Simulation summary

Cd₃Hg₂Se₂Te₃ in R3m / r2SCAN meta-GGA / theoretical density 6.491 g cm⁻³ / ⟨dNN⟩ 2.747 Å / cell length a 4.528 Å / cell parameter along the c axis 55.29 Å / average Hg-site bond length (4 nearest neighbors) 2.797 Å